Computed values

- La2Ir3ZnP4 in P-4m2: r2SCAN 5d orbital population per La atom (occupied states) 2.4, occupied La 5d band centre relative to E_F -3.29 eV, 4f orbital population per La atom (occupied states) 0.2, occupied La 4f band centre relative to E_F -2.03 eV, 5d orbital population per Ir atom (occupied states) 8.0, occupied Ir 5d band centre relative to E_F -3.36 eV
- YCu2S3 in C2/m: r2SCAN mean ε2 over 800–2500 nm (interband only, no Drude term) 5.7
- Fe2Ni9Al in P4/mmm: r2SCAN local magnetic moment on Fe 3.20 μB, local magnetic moment on Al -0.04 μB
- NaCu4S4 in P-3m1: r2SCAN lightness (L*) 50, a* (CIELAB colour) -5, b* (CIELAB color) -12, C* (CIELAB color) 13
- AgGaGeS4 in I-4: r2SCAN shifted to the HSE06 gap n_o(589 nm) 2.53, n_c(589 nm) 2.47
- SrS2O7 in P-1: r2SCAN bulk elastic modulus 13 GPa
- TiNiRuIr in Pmmm: r2SCAN lightness (L*) 85, a* (CIELAB colour) -2, b* (CIELAB color) -1, C* (CIELAB color) 3
- Tl3PmDy2Se6 in C2/m: r2SCAN+rVV10 cell volume per atom 29 Å³ per atom
- Ag3AuO2 in R-3m: r2SCAN heat of formation -0.1 eV atom⁻¹
- Sc4GeC2S in P-6m2: r2SCAN 3d orbital population per Sc atom (occupied states) 1.7, occupied Sc 3d band centre relative to E_F -2.49 eV, 4s orbital population per Ge atom (occupied states) 1.6, occupied Ge 4s band centre relative to E_F -7.88 eV, 4p orbital population per Ge atom (occupied states) 2.9, occupied Ge 4p band centre relative to E_F -1.87 eV
- C15H12Cl2N2O2 in P-1: r2SCAN+SOC SOC-corrected r2SCAN band gap 2.72 eV
- Gd2RuPt in P4/mmm: r2SCAN heat of formation -0.8 eV atom⁻¹
- Ba2Ag3Sn5 in P-4m2: r2SCAN interband imaginary permittivity ε″ at 3 eV 12, interband imaginary permittivity ε″ at 5 eV 5.1
- BaPtSn in P2_13: HSE06 calculated bandgap 0.0 eV
- Ba2AuSb2 in C2/m: r2SCAN+rVV10 mean atoms-in-molecules (AIM) charge on Ba 1.30 e, mean atoms-in-molecules (AIM) charge on Au -0.82 e, mean atoms-in-molecules (AIM) charge on Sb -0.89 e
- LiAuI2 in R-3m: r2SCAN+rVV10 calculated bandgap 2.5 eV